Computed values

Ta₂HfTe₆(201̄) surface in C2/m by r²SCAN+rVV10 => E_surf 0.2 J/m²
kesterite-type SnZnCu₂Se₄ by r²SCAN+rVV10 => shear modulus 26 GPa, Young's modulus (Y) 70 GPa
Nb₂Te₃ in C2/m by r2SCAN meta-GGA => Wulff shape flatness 8.447
ordered inverse spinel Ga₂MgO₄ in P4₁22 by HSE06 hybrid DFT => total magnetic moment per atom 0.0 Bohr magnetons per atom